Simulation summary

crystal & space group & experiment & method & result \\
\hline
rock-salt lanthanum monobismuthide & - & formation enthalpy -53 kcal/mol (NaCl type) & PBEsol & formation energy -1.06 eV/atom \\
AuCu3-type YSn3 & Pm-3m & - & r²SCAN & theoretical band gap 0.00 eV \\
I2Lu2Os & #166 & - & vdW-DF3-opt2 & magnetic moment 0.00 μB/atom \\
Nb$_2$SiB$_2$ & P4/mbm & - & PBEsol & volume 11.3 Å³/atom \\